DFT results

When Ba2Pt [No. 164] is calculated with r²SCAN+rVV10, the ρλ along the worst axis is 37.5 ×10⁻¹⁶ Ω m².
When CuPtSbS3 [No. 19] is calculated with r2SCAN, the average QTAIM charge of Cu is 0.56 e, the average QTAIM charge of Pt is 0.19 e, the average QTAIM charge of Sb is 1.18 e and the average QTAIM charge of S is -0.64 e.
We ran r2SCAN on Y2WCoSi2C [No. 8] and found that its stiffness matrix element C11 is 243 GPa, its stiffness matrix element C12 is 81.7 GPa, its stiffness matrix element C13 is 76.5 GPa, its stiffness matrix element C22 is 184 GPa, its stiffness matrix element C23 is 116 GPa and its stiffness matrix element C33 is 203 GPa.
When LiRuIrSi [No. 216] is calculated with r2SCAN, the cell volume per atom is 12 Å3/atom.
We ran HSE06 on AgMnZrS4 [No. 74] and found that its computed band gap is 0.6 eV.
We ran r2SCAN on La2Au3 [No. 139] and found that its computed band gap is 0.0 eV.
When ZrGaSi [No. 63] is calculated with r2SCAN, the electron occupation of the 4d subshell per zirconium atom is 3.3, the normalized first moment of the occupied Zr 4d projected density of states about EF is -2.29 eV, the electron occupation of the 4s subshell per gallium atom is 1.1, the normalized first moment of the occupied Ga 4s projected density of states about EF is -6.06 eV, the electron occupation of the 4p subshell per gallium atom is 2.1 and the normalized first moment of the occupied Ga 4p projected density of states about EF is -2.98 eV.
When K3Hg2PaSe6 [No. 12] is calculated with r²SCAN+rVV10, the ΔE_hull is 36 meV atom⁻¹, the cohesive energy Ec is 3.40 eV per atom, the mass per unit volume is 5.74 g/cc and the formation energy per atom including spin-orbit coupling is -1.130 eV per atom.
We ran HSE06 on Ca2ZnAs2 [No. 36] and found that its computed band gap is 1.6 eV.
When CsAgCl3 [No. 139] is calculated with r²SCAN+rVV10, the mean Bader basin volume V_Bader of Cs is 35.0 Å^3, the mean Bader basin volume V_Bader of Ag is 15.9 Å^3 and the mean Bader basin volume V_Bader of Cl is 27.8 Å^3.
When FeBr2 [No. 72] is calculated with r²SCAN+U+rVV10, the me* along c is 9.6 m_e and the electron effective mass me* along the a direction is 23 m_e.
When MnFe [No. 51] is calculated with r²SCAN+SOC, the magnetocrystalline anisotropy energy per unit volume is 0.98 MJ/m³ and the MAE is 0.082 meV per magnetic atom.
We ran HSE06 on Rb2PbPdF6 [Fm-3m] and found that its computed band gap is 3.2 eV.
We ran r2SCAN on FrHg3F7 [No. 12] and found that its electron occupation of the 5d subshell per mercury atom is 9.9, its occupied Hg 5d band centre relative to the VBM is -3.94 eV, its electron occupation of the 2p subshell per fluorine atom is 5.7 and its occupied F 2p band centre relative to the VBM is -2.25 eV.
We ran r2SCAN on Sr3Mg7Ag4 [No. 12] and found that its ρλ along the worst axis is 25.6 ×10⁻¹⁶ Ω m².
When RhPTe [P21/c] is calculated with HSE06, the computed direct gap Eg^dir is 1.02 eV, the computed band-gap energy (incl. SOC) is 0.49 eV and the computed minimum vertical band gap in the presence of SOC is 0.87 eV.